compound, case, method, remark, ΔE_r (each adsorbed species calculated separately) [eV]
CH2CHCH2(a) → CH2CCH2(a) + H(a) on the Al-terminated (001) face of θ-CuAl2, -, rev-vdW-DF2, not checked against measurements, 0.39
the reaction H2* + O* → OH* + H* on Mo/N-terminated β-Mo2N(001), -, rev-vdW-DF2, not checked against measurements, -0.01
elementary step NH3(ads) + Cl(ads) → NH2(ads) + HCl(ads) on the Si-terminated (10-12) surface of NbSi2, -, optB88-vdW//rev-vdW-DF2, not checked against measurements, 0.80
reaction Ta((CH3)3CNH2)N* → TaN* + (CH3)3CNH2* on N-terminated ε-TaN(10-11), -, r2SCAN+rVV10//rev-vdW-DF2, this method puts whole depositions too far uphill, -0.11
SiCl2F2(ads) → SiCl2F(ads) + F(ads) on Si-terminated NiSi2(111), -, RPBE//rev-vdW-DF2, not checked against measurements, -0.56
reaction Ir(Me-amd)(CO)2* → Ir(CH3NC(CH2)NCH3)(CO)2* + H* on Si-terminated IrSi(011) (axes b < a < c), "Me-amd: N,N'-dimethylacetamidinate", rev-vdW-DF2, this method puts whole depositions too far uphill, 0.12
surface dissociation step CH3CH(CH2)NC(CH3)NCH(CH3)CH3* + * → CH3CH(CH3)NC(CH3)NC(CH2)CH3* + H* on Co/Si-terminated CoSi(100), -, optB88-vdW//rev-vdW-DF2, not checked against measurements, -0.02
the reaction Si2H6* → SiH3SiH2* + H* on Si-terminated CoSi2(111) precovered with 5.4 SiCl per nm², 1.12 nm² cell, optB88-vdW//rev-vdW-DF2, not checked against measurements, -0.41